DD-PBE0 on HSE06 geometries run on rutile titanium(IV) oxide, Cr atom occupying a Ti lattice site, charge 0, spin 1, about C2 symmetry, nucleus: Ti with 6 O at 1.85 to 2.09 Å, 3.55 Å from the atom with the most spin, mean of 2 alike finished: atomic spin population (Voronoi partitioning) = 0.010 electrons
r²SCAN on HSE06 geometries run on α-quartz silicon(IV) oxide, Hg atom occupying a Si lattice site, charge +1, spin 3/2, about C1 symmetry, nucleus: O with 2 Si at 1.60 to 1.62 Å, 2.54 Å from the atom with the most spin (remark: a lower, rearranged state exists; the ground state is unsure; in a test radical the isotropic part was over 25% off the all-electron value) finished: ¹⁷O isotropic hyperfine coupling constant = -7.69 MHz, uniaxial hyperfine constant b of the oxygen-17 nucleus (A∥ = a + 2b) = -2.62 MHz
PBEsol on r²SCAN geometries run on Ru2Al3 (I4/mmm), Fe migration by the vacancy mechanism, on Ru's site, paired with a vacancy of Ru (remark: not checked against measurements) finished: solute–vacancy binding energy (positive = attractive) = 0.19 eV
r2SCAN meta-GGA run on amorphous In-Ga oxide (In:Ga = 1:2), O atom (bonded to 2 In and 1 Ga; 2.89 Å from the defect) at an O vacancy holding one H (charge +1; as H on metal; the missing O was bonded to 1 In and 2 Ga; nearest metals Ga at 1.9 Å, In at 2.2 Å, Ga at 2.3 Å, Ga at 3.1 Å and Ga at 3.7 Å) (remark: not checked against measurements; a learned potential made the glass; without the cell's charged background, about 0.2 eV higher per unit of positive charge; with the core hole its sign may differ) finished: initial-state O 1s core-level binding energy shift relative to the O average in the defect-free film = 0.61 eV, change in the atom's initial-state O 1s binding energy on introducing the defect = -0.06 eV
harmonic transition-state theory on RPBE//rev-vdW-DF2 run on the reaction Mo((CH3)3CN)2(N(CH3)2)2* → Mo((CH3)3CN)(N(CH3)2)2* + (CH3)3CN* on Si-terminated tetragonal MoSi2(112) precovered with 4.8 H per nm², 1.65 nm² cell (remark: may be too fast, as any rise to the separated fragments isn't counted; the reactant is unbound in this method, so this means little) finished: log10(k_f/s⁻¹) at 200 °C = -7.9, log10(k_f/s⁻¹) at 300 °C = -4.3, log10(k_f/s⁻¹) at 400 °C = -1.8
r2SCAN meta-GGA run on zircon-type hafnium(IV) silicate, N atom occupying an O lattice site paired with the O vacancy, energetically preferred configuration in each charge state (remark: the supercell may bias an open shell's anisotropy; not checked against measurements) finished: sensitivity of the defect formation energy to biaxial tensile strain in the (001) plane, charge state +2, electron chemical potential at the VBM = -109 meV/%, dE_f/dε for uniaxial stress ∥ [100] (ε > 0 in tension, q = +2, E_F = E_VBM, min. over orientations) = -164 meV/%, upper limit over orientations of the formation energy vs. tensile strain slope, uniaxial stress along [100], charge +2, Fermi energy at the valence band edge = 61 meV/%
r2SCAN meta-GGA run on amorphous indium gallium zinc oxide with an atomic ratio of In:Ga:Zn = 5:1:6, Zn atom (bonded to 4 O; 2.69 Å from the defect) at interstitial H (charge +1; as a hydroxyl; nearest metals In at 2.6 Å, In at 2.6 Å, Zn at 2.7 Å, Zn at 2.7 Å and In at 3.0 Å) (remark: not checked against measurements; a learned potential made the glass; without the cell's charged background, about 0.2 eV higher per unit of positive charge; with the core hole its sign may differ) finished: initial-state Zn 1s core-level binding energy shift relative to the Zn average in the defect-free film = -0.36 eV, change in the atom's initial-state Zn 1s binding energy on introducing the defect = -0.14 eV
RPBE on r²SCAN+rVV10 geometries run on Pca2_1 Hf0.5Zr0.5O2(111) ferroelectric capacitor with Ir(111) electrodes under short-circuit boundary conditions, 6 cation planes thick, ordered alloy, fcc Ir strained to fit the film, abrupt single-domain model, polarization counted from cubic fluorite, with 1 O added for each outermost cation at its top interface, at the top electrode (remark: the same calculation in r2SCAN+rVV10 missed its lab check; includes any change in the interface's bonding) finished: change in electron Schottky barrier height on polarization reversal (P away from minus toward the electrode) = 0.10 eV
RPBE//rev-vdW-DF2 run on reaction Mo((CH3)3CN)2* → Mo(CH3C(CH2)(CH3)N)((CH3)3CN)* + H* on Si-terminated Mo5Si3(110) (remark: this method puts whole depositions too far uphill) finished: ΔE_rxn (species adsorbed separately) = -0.65 eV
ωB97M-V/C-PCM//B3LYP-D4 run on aqueous scission of the Si-Si bond in SiHF-Si by water, assisted by H3PO4, on the edge of a 10-atom silicon cage terminated with H, a cluster model of Si (100), plus 3 explicit H2O, etchant conc. 1 M, proceeding associatively (remark: this method missed its lab check) finished: relative Gibbs energy of the pre-reactive complex (25 °C, separated reactants as zero) = 33.4 kJ/mol, free energy of TS1 (Si–O formation with H transfer) relative to the isolated reactants at 25 °C = 85.3 kJ/mol, relative free energy ΔG of the adduct IM1 at 25 °C (separated reactants taken as zero) = 72.9 kJ/mol, ΔG(TS2, Si–Si cleavage) vs. separated reactants at 25 °C = 91.6 kJ/mol, Gibbs free energy of the second intermediate (bond cleaved, new group on the central atom) relative to the separated reactants at 25 °C = 84.5 kJ/mol, free energy at 25 °C of the third activated complex (3 hydrogen transfers) with the separated reactants taken as zero = 107.3 kJ/mol
HSE06 ΔSCF on r²SCAN+rVV10 geometries run on pristine (-111) facet of m-HfO2, Hf atom (bonded to 4 I, and to 2 O of the surface) of intact adsorbed HfI4, θ = 0.76 nm⁻² (remark: its lab check passed, but had no case like this; less sure for a transition metal in a compound) finished: XPS chemical shift of Hf 4f7/2 from the substrate component = 0.38 eV
r2SCAN meta-GGA run on amorphous indium gallium zinc oxide with an atomic ratio of In:Ga:Zn = 2:1:1, O atom (bonded to 3 In and 1 Zn; 2.92 Å from the defect) at an O vacancy holding one H (charge -1; as H on metal; the missing O was bonded to 1 In and 2 Ga; nearest metals Ga at 1.9 Å, Ga at 2.0 Å, In at 2.3 Å, In at 3.0 Å and Zn at 3.5 Å) (remark: such values missed their lab check; a learned potential made the glass; it may ionize in a larger cell; metals trap two of the electrons, and in HSE06 such forms are almost never as stable as charge +1) finished: ¹⁷O quadrupole coupling C_Q (eQV_zz/h) = 1.31 MHz, EFG asymmetry parameter η = 0.60
HSE06-D3(BJ)//r²SCAN+rVV10 with a ωB97M-V cluster correction run on Si0.5Ge0.5(100), with OH on each dimer's Si and H on its Ge, on alternate sides of the row, etch step (*Ge)2(*GeH)Si(OH) + HF(g) + H2O(g) → (*Ge)(*GeH)SiF(OH) + *GeH + H2O(g) (HF breaking the Si-Ge back bond, with H2O as the proton's relay), at the Si that starts bonded to O at 1.66, Ge at 2.39, Ge at 2.39 and Ge at 2.46 Å, whose 2.39 Å bond breaks, 1.22 nm² cell (remark: not checked against measurements; one random arrangement of the alloy) finished: total binding energy of the two coadsorbed reactants relative to the free molecules and surface (negative if bound) = -1.14 eV, net energy change from isolated reactants to isolated products = -0.68 eV, final-state energy relative to the separated reactants (products still adsorbed) = -1.24 eV
ωB97X-D3(BJ) run on intermediate in the gas-phase protonolysis reaction RhF6 + HCl → RhClF5 + HF, quartet, whose only reacting bonds are the old Rh-F and the new H-F finished: separation of the hydrogen and fluorine atoms between which the reaction forms a bond = 0.99 Å, Mayer bond order of the H–F bond formed in the reaction = 0.76
DFT-LDA run on wurtzite Zn0.67Mg0.33O doped with Sc (8.33% of cation sites), charge-compensated by cation vacancies (4.17% of cation sites), relaxed lattice parameters and positions (zero stress), one Zn26Mg16Sc4O48 SQS, no configurational averaging (remark: not checked against measurements) finished: open-circuit LA velocity along c, v_L^D = 5.78 km/s
BEEF-vdW on rev-vdW-DF2 geometries run on unmodified RuAl (110) surface, ordered monolayer of the amine C8H19N (R-NH2 → RNH2*, R = octyl), molecules packed at 3.19 per nm², 2 to a cell (remark: this kind of calculation missed its lab check; r2SCAN+rVV10's magnetism here may be an artefact; such changes were mostly too negative) finished: change in work function after coating (Δφ) = -2.26 eV